1. La2NiSb2 [No. 194]: r2SCAN+rVV10 ρλ figure of merit along the worst transport axis 161 ×10⁻¹⁶ Ω m²
2. BaSr2Te3 [No. 71]: r2SCAN + SOC r²SCAN bandgap including SOC 1.78 eV
3. SrPdCuSb2 [No. 129]: r2SCAN meta-GGA Fermi-level DOS including spin-orbit effects 0.34 per eV per atom
4. La2MgMnSe5 [No. 36]: r2SCAN meta-GGA hole eff. mass (b direction) 1.2 m₀, c-axis hole effective mass 2.5 m₀, hole effective mass along the a axis 3.4 m₀
5. Ta5Ru6Sb [No. 71]: r2SCAN meta-GGA absorption cross section per unit volume of a small sphere in water from 400 to 700 nm 7.4 μm²/μm³, absorption cross section per unit volume of a small sphere in water from 700 to 1350 nm 3.1 μm²/μm³
6. C12H8AgF6N6P [P-1]: r2SCAN+rVV10 average electron effective mass 2.00 m₀
7. Na2UTaO6 [No. 99]: r2SCAN+U shortest Ta–O bond length 1.83 angstrom, shortest U–O bond length 2.10 angstrom, shortest Na–O bond length 2.56 angstrom
8. BaAu4 [No. 139]: r2SCAN meta-GGA ΔE_f -0.51 eV per atom